With PBEsol, we obtain for intermetallic SrCu2Ga (11-26) in R-3m a workfunction of 3.4 eV.
With r2SCAN, we obtain for the (110) surface of ZrZn2In in P4/mmm a workfunction of 4.2 eV.
Calculations on the (11-1) facet of BaPd2SnSb (barium palladium tin antimonide) in P2_1/m with r2SCAN yield a workfunction of 3.8 eV.
With r2SCAN, we obtain for intermetallic Ca2Pt4Zn3 (101) in Cmce a workfunction of 4.0 eV.
With r2SCAN+rVV10, we obtain for intermetallic PaAg2 (11-20) in P6/mmm a workfunction of 4.1 eV.
Calculations on intermetallic Nb3Al2 (211) in P4/mbm with r2SCAN yield a workfunction of 4.4 eV.
Calculations on the (010) facet of Hf2AgN (hafnium silver nitride) in Cmcm with r2SCAN yield a workfunction of 4.6 eV.
With r2SCAN+rVV10, we obtain for the (21-30) surface of Sc4Bi3Te in P63/mmc a workfunction of 3.9 eV.